First-principles data

compound; space group; system; theory; heat of solution of Cu [eV]; heat of solution of Cu at saturation [eV]; change of volume by one atom of Cu [Å³]; excess of the heat at saturation over that from the element [eV]
TiTa3N4; #187; dilute limit of Cu doping; r²SCAN; 1.63; 1.63; 0.8; 0.00